{"formula": "Cl-covered m-HfO2(-111) (terminal: 2.3 nm⁻², bridging: 6.9 nm⁻²)", "case": "reaction Cl* + RuO4 → RuO4Cl* (bound by one of its O in the place of that Cl), lateral cell area 1.31 nm², under 10 Pa of gas", "xc": "transition-state theory on ωB97M-V//r²SCAN+rVV10", "remark": "r2SCAN+rVV10 missed its lab check on sticking probabilities; includes the strain of a crowded layer", "Arrhenius parameter E_a for the rate constant from the adsorbed state at 250 °C [eV]": 1.41, "decadic logarithm of the rate coefficient in s⁻¹ for reaction out of the adsorbed state at 250 °C": -2.6, "lg(r_f / s⁻¹) per site, reverse reaction excluded, T = 250 °C": -10.8}